Compound, Functional, "N–O distance in the transition state, breaking bond [Å]", "Imaginary frequency of the transition state (magnitude, rigid slab) [cm^-1]", net Bader charge on the adsorbate in the activated complex [e], Zero-point energy correction to the forward activation energy [eV]
decomposition of the NO adsorbate to N and O adatoms on aluminum-terminated NiAl(100), rev-vdW-DF2, 1.77, 400, -2.62, -0.03